Computed values

r²SCAN gives orthorhombic Pb5 S2 Se3 (space group Immm) (remark: doubtful) a directional harmonic mean hole mass ⟨1/m_h*⟩⁻¹ of 0.140 mₑ.
r²SCAN+rVV10 predicts that Mg3Hg2Se5 (space group I-4m2) has a directional harmonic mean hole mass ⟨1/m_h*⟩⁻¹ of 0.394 mₑ.
r²SCAN+rVV10 predicts that monoclinic Br6 Mn2 Pb1 (space group C2/m) (remark: doubtful) has a directional harmonic mean hole mass ⟨1/m_h*⟩⁻¹ of 1.538 mₑ.
r²SCAN predicts that RbScGeBr6 (space group P312) (remark: doubtful) has a directional harmonic mean hole mass ⟨1/m_h*⟩⁻¹ of 6.078 mₑ.
r²SCAN gives tetragonal Ag2 Ge1 Mg1 O4 (space group I-4) (remark: doubtful) a directional harmonic mean hole mass ⟨1/m_h*⟩⁻¹ of 2.677 mₑ.
r²SCAN predicts that orthorhombic Pb3 Se2 Sn1 Te2 (space group Fmm2) (remark: doubtful: the gap is so narrow that the bands may be inverted) has a directional harmonic mean hole mass ⟨1/m_h*⟩⁻¹ of 0.143 mₑ.
LDA predicts that rhombohedral Al1 Ga1 O6 Sc2 (space group R-3) has a directional harmonic mean hole mass ⟨1/m_h*⟩⁻¹ of 1.165 mₑ.
MS0 gives Na3BaSr2AsSb2 (space group Amm2) a directional harmonic mean hole mass ⟨1/m_h*⟩⁻¹ of 0.314 mₑ and an E_mix (ref. Na3Ba3AsSb2 and Na3Sr3AsSb2, both P-62m) of 1.478 meV atom⁻¹.
r²SCAN predicts that monoclinic Hf1 In2 O7 Si1 (space group Cm) has a directional harmonic mean hole mass ⟨1/m_h*⟩⁻¹ of 2.579 mₑ, a G_VRH of 47.00 GPa, a Young's modulus E in the Hill approximation of 126.0 GPa, a Poisson's ratio (Hill) of 0.341, a v_L (polycrystal) of 5.636 km s⁻¹ and a transverse elastic wave velocity in the polycrystal of 2.772 km s⁻¹.
LDA predicts that a free-standing 2D crystal of alpha-zirconium diiodide (4 ML) (remark: doubtful: the gap is so narrow that the bands may be inverted) has a directional harmonic mean hole mass ⟨1/m_h*⟩⁻¹ of 0.725 mₑ.
LDA gives MgZnAl4O8 (space group Amm2) (remark: doubtful) a directional harmonic mean hole mass ⟨1/m_h*⟩⁻¹ of 1.944 mₑ.
GLLB-SC gives Sc2SbAsS6 (space group Pm) a directional harmonic mean hole mass ⟨1/m_h*⟩⁻¹ of 0.838 mₑ.